First-principles data

* BaMnAs₂O₈ [C2/m, no. 12]: DFT-HSE06 (remark: not the ground state) maximum spin magnetic moment on a single atom 2.700 μB
* Sc₃Zr [P6̄m2, no. 187], Hf at the Zr position, 1 out of 9: SevenNet-0 (machine-learned potential) substitution energy E_sub 0.1 eV
* rock-salt AgBr [Fm-3m], (110) surface, 14.0 Å film: PET-MAD-S 1.6 (machine-learned potential) surface energy γ 0.3 J/m2
* Mo₂S₃Te [Pmc2₁, no. 26], neutral vacancy on the S sublattice (site 3 of 3), pure-element reservoirs, 24-atom supercell: DFT-r2SCAN (remark: doubtful: it includes the strain energy of another functional's geometry) defect formation enthalpy ΔHf 3.1 eV
* SrNiSi₂ [R3̄m, no. 166]: DFT-HSE06 D(E) averaged from about 0.2 eV below to about 0.2 eV above EF 0.245 states/eV per atom, average Fermi velocity 7.760 10⁵ m/s
* SiC2N4 [Pn-3m], Pt substituting for Si, 1 in 8: DFT-r2SCAN total spin magnetic moment of the cell 4 μB
* Ni5Ge [Cmmm], (010) surface, 15.5 Å film: PET-OMat-S (machine-learned potential) surface energy γ 2.4 J/m2
* HfZr₄Se₁₀ [C2/m, no. 12], isolated sheet, 2-layer: HSE06+D3 average nearest-neighbor distance ⟨dNN⟩ 2.676 angstrom, vertical distance between the top and bottom atoms 9.456 angstrom, average interlayer distance d 6.318 angstrom
* SrCaSi₄(100) slab [I4̄m2, no. 119], 4.3 Å thick: r2SCAN+SOC work function 3.2 eV
* Mg₂Ni₃B [R3̄m, no. 166], neutral Mg-on-Ni antisite, pure-element reservoirs, 24-atom supercell: DFT-PBEsol defect formation enthalpy ΔHf 1.5 eV
* HgSb₂(110) slab [I4₁/amd, no. 141], 6.2 Å thick: DFT-r2SCAN (remark: doubtful) D(E) averaged from about 0.2 eV below to about 0.2 eV above EF 0.607 states/eV per atom
* FeBi₂F₈(010) slab [C2/m, no. 12], 3.7 Å thick: HISS ionization energy 7.1 eV
* Zr₃TiSb₂As₂ [P3m1, no. 156], neutral Sb-on-Ti antisite, periodic cell with 32 atoms: DFT-r2SCAN D(E) averaged from about 0.4 eV below to about 0.4 eV above EF 0.395 states/eV per atom
* Pb₃Sn₃SeTe₅ [P2/m, no. 10], Al at the Pb position (next to 6 Te), 1 out of 6: DFT-PBEsol substitution energy E_sub 0.5 eV
* MgLa₂Pt₃Zn₄ [C222, no. 21]: DFT-r2SCAN D(E) averaged from about 0.4 eV below to about 0.4 eV above EF 0.499 states/eV per atom
* Al₃B₅N₅P₃ [Cm, no. 8], neutral vacancy on the B sublattice (site 1 of 5), pure-element reservoirs, 32-atom supercell: r2SCAN+D3(BJ) (remark: doubtful: the cell, or its vacuum, may be too small for this result) defect formation enthalpy ΔHf 4.0 eV